formula  space group  method  volume [A^3/atom]
CrV4Se8  F-43m, cubic  r2SCAN  21